Simulation summary

r2SCAN+rVV10 predicts that the reaction Si-O + HF → Si-F + H-O of one molecule with one Si-O bond in fluorinated silicate glass (SiOF) containing 7 at.% F (Si₃₆F₈O₆₈ cell) (at one 1.63 Å bond picked for a low product, with the attacked Si bonded to 4 O, and the leaving O to 2 Si at an angle of 123° to the bond, with the molecule beside it, before it reacts) (remark: the glass is a bond-switching model) has a partial charge of the attacked silicon from Bader analysis of 3.26 e, a net Bader charge on the departing O of -1.63 e, a net Bader charge on the reacting molecule's F of -0.80 e and a Bader charge q(H) of the transferred atom of 0.76 e.
rev-vdW-DF2 gives Ta((CH3)3CN)(N(CH3)2) adsorbed on N-terminated ε-TaN(10-11) (remark: this method missed its lab check) a ΔE_form (ref. Ta(s), CH₄(g), NH₃(g), H₂(g)) of 1.59 eV.
DFT (r2SCAN) predicts that an O atom (bonded to 3 In; to 4 In without the defect; 3.29 Å from the defect) at an O vacancy holding two H (charge 0; as two H on metals; the missing O was bonded to 2 In and 2 Zn; nearest metals In at 2.0 Å, Zn at 2.2 Å, In at 2.3 Å, Zn at 2.5 Å and Zn at 3.5 Å) in amorphous InGaZnO4 of low density (5.53 g/cm³) (remark: not checked against measurements; a learned potential made the glass; with the core hole its sign may differ) has a ΔE_B(O 1s, initial state) with respect to the pristine-film O average of -0.46 eV and a change in the atom's initial-state O 1s binding energy on introducing the defect of 0.00 eV.
CCSD(T)//ωB97X-D3(BJ) predicts that gas-phase Ge(OH)₄ fragmentation yielding Ge(OH)₃ and OH (remark: not checked against measurements) has a 0 K bond dissociation energy of 4.61 eV.
optB88-vdW//rev-vdW-DF2 predicts that the reaction MoCp2Cl2* + BH2* → MoCp2Cl* + BH2Cl* on Mo(110) (remark: the same calculation in rev-vdW-DF2 missed its lab check; the barrier may be far too high, as the path may not begin at the reactant's lowest pose) has an activation energy relative to the separately adsorbed reactants of 1.70 eV.
LAK on r2SCAN geometries predicts that an O atom (bonded to 1 In and 3 Ga; to 3 Ga without the defect; 3.77 Å from the defect) at interstitial H (charge -1; as a hydroxyl; nearest metals Ga at 2.4 Å, In at 2.5 Å, In at 2.8 Å, Ga at 2.9 Å and Ga at 3.0 Å) in indium gallium oxide (amorphous, 1 In per 2 Ga) (remark: such values missed their lab check; a learned potential made the glass; it may ionize in a larger cell; metals trap two of the electrons, and in HSE06 such forms are almost never as stable as charge +1) has an oxygen-17 quadrupolar coupling C_Q of 4.01 MHz.
optB88-vdW//r2SCAN+rVV10 gives the reaction Mo(PhEt)2 → C16H19Mo* + H* (by C-H scission, on the surface's metal atoms; Mo(PhEt)2 = bis(ethylbenzene)molybdenum) at a full inhibitor layer of acetylacetone (enol) (bound by Hacac → C5H7O2* + ½ H2; 3.4 per nm²), less one molecule per cell, on bare (100) face of TiN (lateral cell area: 1.78 nm²) (remark: not checked against measurements; a product has no bond to the surface, and might desorb; its electronic state is in doubt) a reaction energy to the adsorbed products, relative to the separated reactants of 0.63 eV.
hybrid DFT (HSE06) gives V(O) in hexagonal lanthanum oxide [P3̄m1] (charge -1, spin 1/2, on the O site with 6 La at a mean 2.73 Å, about C3v symmetry, nucleus: La with 7 O at 2.37 to 2.82 Å, with the most spin, mean of 3 alike) (remark: hardly checked against measurements for such a metal; this charge is never the stable one; the defect's images may have set the spin's place; the orbital term is left out, and may be large; the isotropic part lacks core polarization) a smallest-magnitude principal value of the ¹³⁹La hyperfine tensor of 3.16 MHz, a ¹³⁹La A-tensor principal component (intermediate in magnitude) of -9.39 MHz and a largest-magnitude principal value of the ¹³⁹La hyperfine tensor of -11.6 MHz.
DFT (r2SCAN) gives Al substituting for Ti at the coincidence interface of C54 TiSi2(001) with Si-terminated 3C-SiC(111) (substituting for Ti 1.0 Å from the interface plane, one solute atom per 0.59 nm², matched at 3:7 surface cells, rotated by 10.7°, SiC strained by 1.6% and 1%, with a the shortest axis and c the longest) (remark: not checked against measurements; an idealized interface, with no sites tried inside the SiC) a solute segregation energy, referenced to a substitutional site in bulk TiSi₂ (negative values favour segregation) of -0.82 eV.
harmonic transition-state theory on r2SCAN+rVV10//rev-vdW-DF2 predicts that CHCHCHCHCH* dissociation to CHCHCHCHC* + H* at the (101̄1) surface of ruthenium (remark: the same calculation in rev-vdW-DF2 missed its lab check on barriers) has a log10(k_1/s⁻¹), forward step, T = 200 °C of 11.1, a log10(k_1/s⁻¹), forward step, T = 300 °C of 11.5, a log10(k_1/s⁻¹), forward step, T = 400 °C of 11.7 and a log₁₀(k_−1/s⁻¹), reverse step, per site with θ = 1 for each reacting adsorbate, T = 300 °C of 4.2.
r2SCAN-D4/SMD//B3LYP-D4 gives Si-Si bond breaking by HO₂⁻ in water via the O-O-preserving pathway for silicon modeled as a SiH₂(SiH₃)-SiH₃ cluster (1 M etchant, 3 more waters treated explicitly, associative channel) (remark: this method missed its lab check; in ωB97M-V/SMD it lies below a neighboring minimum, so is no barrier from that side) a Gibbs energy ΔG of transition state 3 (hydrogen transfer step) with respect to infinitely separated reactants at 25 °C of 49.0 kJ/mol.
optB88-vdW//rev-vdW-DF2 gives cyclo[CCHCHCHCHCH]* to cyclo[CCCHCHCHCH]* + H* over Ru/Si-terminated CsCl-type RuSi(110) (remark: not checked against measurements) a reaction energy with each species adsorbed separately of 0.55 eV.
DFT (PBEsol) predicts that the band of the symmetric N-H stretch of NH2 bonded to Al (one mode per cell) at the reacting site after the step N-H* + Hf(NEtMe)4 → N-Hf(NEtMe)3* + HNEtMe on (101̄0) face of AlN whose topmost Al atoms each carry one NH₂ and whose topmost N atoms each carry one H (lateral cell size 0.9 nm²) (remark: not checked against measurements; the product may have lower forms; rough, from few k-points) has an IR band intensity per simulation cell (sum over both field directions parallel to the surface) of 7.3 km/mol.
scalar-relativistic ωB97M-V predicts that a neutral B atom interacting with a neutral K atom in vacuum (lowest-lying state found, measured from the free-atom dissociation limit) (remark: not checked against measurements) has an interatomic potential at 2.2 Å of -0.369 eV.
r2SCAN+rVV10 gives untwisted double-layer WS₂ with staggered AbA BcB stacking order (stacking listed bottom to top, anions in uppercase, symmetric dual-gate doping, electronic temperature 300 K, fixed atomic positions) (remark: not checked against measurements; rough if the carriers fill a light pocket) a μ − E_VBM at an areal hole density of 3×10¹³ cm⁻² of -76 meV, a μ − E_VBM at an areal hole density of 1×10¹³ cm⁻² of -13 meV, a μ − E_VBM at an areal hole density of 0.3×10¹³ cm⁻² of 28 meV, a Fermi level (CBM set to zero) when doped with 0.3×10¹³ electrons per square centimetre of -30 meV, a Fermi level (CBM set to zero) when doped with 1×10¹³ electrons per square centimetre of 3 meV and a Fermi level (CBM set to zero) when doped with 3×10¹³ electrons per square centimetre of 34 meV.
ωB97M(2) with measured sublimation enthalpies and rev-vdW-DF2's formation energy of the solid gives the reaction 1/2 [Ta(CH3O)5]2(g) + 14 AlH(CH3)2(g) → Al3Ta(s) + 5 Al(CH3O)(CH3)2(g) + 6 Al(CH3)3(g) + 7 H2(g) (remark: the same calculation in ωB97M-V missed its lab check) a reaction enthalpy ΔH at T = 298 K of -6.66 eV.
optB88-vdW//rev-vdW-DF2 predicts that the reaction Ti(N(CH3)2)4* → Ti(N(CH3)2)3* + N(CH3)2* on Si-terminated C49-TiSi2(021) (axes a < c < b) (remark: this method puts whole depositions too far uphill) has a reaction energy with each species adsorbed separately of -1.07 eV.
DFT (PBEsol) gives a rutile TiO₂ supercell (8 formula units) with 1 Zr substituting for Ti (stress-free, space group C2/m, the ideal rutile cell's axes a ≤ b, single domain at 0 K and fixed strain) (remark: the same calculation in r2SCAN+rVV10 missed its lab check; undoped rutile TiO2 comes out much too soft) an average static dielectric constant of 238, an ε_a(0) of 200, a static dielectric constant along b of 200 and a static relative permittivity along the c axis of 315.
B2GP-PLYP-D3(BJ)//ωB97X-D3(BJ) gives the gas-phase dissociative ionization e⁻ + RuOI2 → RuOI⁺ + I + 2 e⁻ (remark: not checked against measurements; a ground state's spin is unsure) a 0 K thermochemical threshold energy of 11.61 eV.
rev-vdW-DF2 predicts that the reaction RhF* + H* → Rh* + HF* on Rh(111) (remark: this method puts whole depositions too far uphill) has a reaction energy with each species adsorbed separately of 0.85 eV.
HSE06 on r2SCAN geometries predicts that an In atom (neighbours O at 2.01, 2.05, 2.08 and 2.11 Å; nearest metal Ga at 3.21 Å; 2.72 Å from the defect) at an O vacancy (charge +2; the missing O was bonded to 4 In; nearest metals In at 2.4 Å, In at 2.6 Å, In at 2.6 Å, In at 2.7 Å and Ga at 3.8 Å) in amorphous phase of In-Ga-Zn-O with 3:2:1 cation stoichiometry (remark: such values missed their lab check, which had only other elements; a learned potential made the glass; the sign means little, as η is near 1) has a ¹¹⁵In quadrupolar coupling constant C_Q of 330 MHz and a quadrupolar asymmetry parameter η_Q of 0.95.
HSE06 on r2SCAN geometries predicts that an O atom (neighbours Ga at 1.79 Å (which has 4 O), Zn at 1.93 Å (3 O), Zn at 1.96 Å (4 O); 3.35 Å from the defect) at an O vacancy (charge +1; the missing O was bonded to 4 Zn; nearest metals Zn at 1.9 Å, Zn at 1.9 Å, Zn at 2.1 Å, Zn at 2.8 Å and Ga at 3.3 Å) in gallium zinc oxide (amorphous, 1 Ga per 1 Zn) (remark: not checked against measurements; a learned potential made the glass; this form is never the stable one in HSE06) has a one-third of the trace of the ¹⁷O hyperfine tensor of -42.4 MHz, an oxygen-17 principal hyperfine parameter A of smallest magnitude of -32.4 MHz, a ¹⁷O hyperfine coupling A_yy (intermediate-magnitude principal value) of -32.8 MHz and a ¹⁷O hyperfine coupling A_zz (largest-magnitude principal value) of -62.0 MHz.
r2SCAN+rVV10 gives aniline adsorbed on aminated monoclinic HfO2(001), with 3.8 bridging NH2 and 3.8 bridging OH per nm² (1.06 nm² cell) (remark: not checked against measurements; the slab has a lower form) a molecular E_ads, negative for exothermic adsorption of -1.02 eV.
a collision-limit estimate on ωB97M-V//PBE0-D3(BJ) predicts that the gas-phase reaction ReCp(CO)2(SMe2) → ReCp(CO)2 + Me2S (remark: not checked against measurements) has a log10(k∞,max/s⁻¹) at 200 °C of -3.2, a log10(k∞,max/s⁻¹) at 300 °C of 0.7 and a log10(k∞,max/s⁻¹) at 400 °C of 3.4.
r2SCAN+rVV10 predicts that the reaction Ru(tmm)(CO)3 → Ru(tmm)(CO)2* + CO* (Ru(tmm)(CO)3 = tricarbonyl(trimethylenemethane)ruthenium) at a full inhibitor layer of (dimethylamino)trimethylsilane (bound by SiMe3(NMe2) → SiC5H14N* + ½ H2; 1.8 per nm²), less one molecule per cell, on clean (111) facet of Pt (lateral cell area: 1.67 nm²) has a d_TS(Ru–C), reacting atoms of 2.73 Å, a d_TS(Ru–Pt), reacting atoms of 2.59 Å and a d_TS(C–Pt), reacting atoms of 1.86 Å.
r2SCAN+rVV10 gives a single Ag adatom on Si(111), with one H on each top Si atom an adatom–H bond length (shortest) at the lowest-barrier diffusion transition state of 2.16 Å, an adatom z coordinate at the saddle point of the easiest hop, with the clean surface's topmost atom at z = 0 of 0.54 Å, a Bader partial charge at the lowest-barrier hop's transition state of 0.07 e and a magnitude of the Hirshfeld atomic spin population N↑ − N↓ of the adatom at the easiest hop's saddle point of 0.54 Bohr magnetons.
DFT (r2SCAN) gives interstitial H in amorphous In-Ga-Zn oxide (In:Ga:Zn = 3:1:1) (charge 0, with H bonded to In at 1.91 Å, Ga at 1.95 Å, and 1.99 Å from the nearest O) (remark: a learned potential made the glass) a Bader charge of H of -0.20 e.
RPBE predicts that Cᵢ in calcium monosilicide [Cmcm] (remark: not checked against measurements) has a relative formation energy of C (most stable site = 0) under extreme Ca-rich conditions, at which a native defect forms at no energy cost of 0.73 eV, a relative formation energy of C (most stable site = 0) under extreme Si-rich conditions, at which a native defect forms at no energy cost of 0.00 eV and a ΔE_f relative to the most stable C site (midpoint chemical potentials) of 0.00 eV.
r2SCAN-D4//ωB97X-D3(BJ) gives gaseous Mo(NtBu)2Cl⁻ (singlet, anion of: bis(tert-butylimido)chloromolybdenum) an electronic energy of the triplet state with respect to the singlet state of 0.14 eV.
DFT (r2SCAN) gives Ar bound to a monovacancy in copper [Fm3̄m] (Ar atmosphere, P = 1 bar, vacancy fraction at its equilibrium value, no compounds assumed to form) (remark: not checked against measurements) a log10 of the argon solubility (atoms per host atom) at 100 °C of -88.0, a log10 of the argon solubility (atoms per host atom) at 400 °C of -51.6 and a log10 of the argon solubility (atoms per host atom) at 800 °C of -34.7.
LC-ωPBE-D3(BJ)/SMD//B3LYP-D4 gives the aqueous cleavage of the Hf-O bond of Hf(OH)2F-OHf(OH)3 (a cluster model of HfO2) by H2O2 (keeping its O-O bond) (3 further explicit waters, etchant at 1 mol/L, a path on which the metal first binds the new group) (remark: this method missed its lab check; in ωB97M-V/SMD it lies below a neighboring minimum, so is no barrier from that side; includes the metal's uptake of water; the metal may hold too few waters; forms with a further bridge, which can be much lower, were left out) a ΔG(separated reactants → TS2) at 25 °C (H transfer) of -82.0 kJ/mol and a Gibbs energy of the fourth transition state relative to the separated reactants (Hf-O forms and H transfer, 25 °C) of -63.2 kJ/mol.
binary-encounter-Bethe (BEB) theory on Hartree-Fock orbitals with an ωB97M-V threshold predicts that gaseous IrMeCl (name: chloro(methyl)iridium) (remark: not checked against measurements; its ionization threshold is unsure; Hartree-Fock's electronic state may differ from DFT's; a ground state's spin is unsure) has a total electron ionization (EI) cross-section maximum of 12.0 Å² and an E(σ_max) for electron-impact ionization of 73 eV.